Simulation summary

Q: What does a learned potential give for Co4F10Mg in C2, #5 (pair: Co Mg)?
A: The minimum MLIP antisite pair formation energy (cells relaxed with the MLIP, not with DFT) is -0.06 eV and the E(lowest other ordering) − E(crystal) from an ML potential (ML-relaxed cells without DFT relaxation, smallest cells only unless clearly negative in another) is -4 meV per atom.